First-principles data

We ran r2SCAN meta-GGA on orthorhombic Li-Ir-Sn compound LiIrSn (No. 63) and found that its theoretical density is 9.80 g/cm3, its cohesive energy (E_coh) is 4.30 eV/atom and its DOS at the Fermi level is 0.265 per eV per atom. When hexagonal Li2O2 is calculated with optB86b-vdW, the theoretical density is 2.35 g/cm3 and the decomposition energy ΔEd (compound minus competing phases) is -43 meV per atom. Experimentally, Li2O2 (P63/mmc) has a density of 2.3 g/cm³.